DFT results

* Tm6SbO12 in R-3: r²SCAN nearest neighbours (Sb–O) 2.00 Å, nearest neighbours (Tm–O) 2.16 Å
* Rb3Na3ZnF8 in R-3m: r²SCAN nearest neighbours (Zn–F) 2.07 Å, nearest neighbours (Na–F) 2.33 Å, nearest neighbours (Rb–F) 2.74 Å